When S on C's site next to interstitial C in 4H-SiC (space group P63mc) (on the quasi-cubic site of C, net spin 1 μB at charge +3 and 0 μB at charge +2, in a metastable form at charge +2) is calculated with HISS (remark: the pair isn't bound at some charges; such values missed their lab check), the emission width at 0 K (electron capture at charge +3) is 0.30 eV.
When the hydrogen interstitial adjacent to a nitrogen monovacancy in beta-silicon nitride (at the N site with 3 Si neighbors (average distance 1.73 Å), spin moment 1 μB in the +1 charge state and 0 μB in the 0 charge state, with the +1 charge state in a metastable structure) is calculated with DD-r²SCAN (remark: one charge is never the lowest (negative U); such values missed their lab check), the emission width at 0 K (electron capture at charge +1) is 0.68 eV.
We ran HISS on a nickel-for-aluminum substitution in corundum (alumina) (spin-polarized, total moment 1 μB at charge state 0 and 2 μB at charge state -1) (remark: such values missed their lab check) and found that its emission width at 0 K (electron capture at charge 0) is 0.83 eV and its emission width at 0 K (hole capture at charge -1) is 0.70 eV.